DFT results

Mo(C6H6)2* dissociation to Mo(C6H6)* + C6H6* on Mo3Si(110)-Si
functional: RPBE//rev-vdW-DF2
remark: the path may rise further; only an estimate, as no saddle converged
activation energy from the adsorbed reactant: 2.04 eV
saddle-point energy with respect to the gaseous reactant: 2.01 eV

the reaction B2* → 2 B* on Al-terminated γ-TiAl(110)
functional: rev-vdW-DF2
remark: this method missed its lab check; the saddle has no imaginary mode on a rigid slab; the barrier may be too low, as DFT didn't follow the whole path
activation energy from the adsorbed reactant: 1.54 eV

reaction Ru(chd)(CO)3* → Ru(cyclo[CH2CHCHCHCHCH])(CO)3* + H* on Ru(0001) precovered with 3.8 NH per nm², 1.59 nm² cell, chd: 1,3-cyclohexadiene
functional: r2SCAN+rVV10//rev-vdW-DF2
remark: the same calculation in rev-vdW-DF2 missed its lab check on clean surfaces' barriers
activation energy from the adsorbed reactant: 0.59 eV
saddle-point energy with respect to the gaseous reactant: -3.19 eV
ΔE_TS relative to the clean surface (gas-phase reference for both): 0.68 eV

MoSi2(10-11) surface reaction HCO* → CO* + H* (hexagonal crystal structure, Si-terminated slab)
functional: RPBE//rev-vdW-DF2
remark: the saddle has no imaginary mode on a rigid slab; a much lower path may exist; the saddle is mainly another motion than the bond's breaking
activation energy from the adsorbed reactant: 0.93 eV